Simulation summary

Q: What does transition-state theory on r2SCAN+rVV10 (no better than guessing on published processes) give for the initial uptake of MoOCl4 after the inhibitor acetylacetone (enol) (100 Pa; a full layer wherever it stays) on Mo(110) (clean) vs. a-SiO2 (4.1 OH nm⁻²) (gas-phase precursor at a pressure of 10 Pa) (remark: this method missed its lab check on sticking probabilities; first steps on ideal surfaces, not a film's selectivity; one patch of a glass that a learned potential made; the slab has a lower form; this approach missed its lab check on selectivity; uptake on Mo(110) may be too high)?
A: The log10 of the uptake rate ratio of Mo(110) to SiO2 at 250 °C is 1.2.